* Ca2SrO3 in P-3m1, trigonal: r²SCAN formation energy from the elements -3.1 eV per atom
* OsPdS3 in P21/c, monoclinic: r2SCAN+rVV10 formation energy from the elements -0.3 eV per atom
* hexagonal CsMgCl3 in P63/mmc: r²SCAN formation energy from the elements -2.3 eV per atom
* SiO2 in I-42d, tetragonal: r²SCAN formation energy from the elements -3.0 eV per atom [experiment: SiO2 (phase not stated): formation enthalpy -217.7 kcal/mol (298 K, crystalline)]
* Ni2Mg5O8 in I4/mmm, tetragonal: r2SCAN+U formation energy from the elements -2.2 eV per atom
* InCu3O3 in P-1, triclinic: r²SCAN formation energy from the elements -0.9 eV per atom
* Fe2CdOTe3 in Pmc21, orthorhombic: r²SCAN formation energy from the elements -0.4 eV per atom
* rock-salt LiI: r2SCAN+rVV10 formation energy from the elements -1.4 eV per atom [experiment: formation enthalpy -271 kJ/mol (cubic)]
* SnHfYN3 in P3m1, trigonal: r2SCAN+rVV10 formation energy from the elements -1.3 eV per atom
* ZrAu2Pt2O5 in Pmn21, orthorhombic: r²SCAN formation energy from the elements -1.3 eV per atom
* FeKSiO4 in Cc, monoclinic: r2SCAN+U formation energy from the elements -2.4 eV per atom
* NbW3O8 in Fmmm: r2SCAN+U formation energy from the elements -2.2 eV per atom
* Ta2ON2 in Pca21: r²SCAN formation energy from the elements -1.8 eV per atom
* Mn3LiN in Pm-3m, cubic: r²SCAN formation energy from the elements -0.3 eV per atom
* Fe6C in P-31m, trigonal: r²SCAN formation energy from the elements 0.2 eV per atom
* Hf16O33 in P1, triclinic, spin-restricted: r2SCAN+rVV10 formation energy from the elements -3.7 eV per atom
* WRuO5 in P-1, triclinic: r2SCAN+rVV10 formation energy from the elements -1.8 eV per atom
* Mg6As in Pmmn: r²SCAN formation energy from the elements -0.2 eV per atom
* IrBi2Te5 in P-1, triclinic: r2SCAN+rVV10 formation energy from the elements -0.2 eV per atom
* K2NiC25NPF10 in P1, triclinic: r2SCAN+rVV10 formation energy from the elements -0.9 eV per atom
* SiAs2S5 in P21/c, monoclinic: r²SCAN formation energy from the elements -0.4 eV per atom
* Sn3SiO5 in C2: r2SCAN+rVV10 formation energy from the elements -2.0 eV per atom
* ZnLaSiSb in P-3m1, trigonal: r2SCAN+rVV10 formation energy from the elements -0.6 eV per atom
* Mn2IrO6 in Pm, monoclinic: r2SCAN+U formation energy from the elements -1.1 eV per atom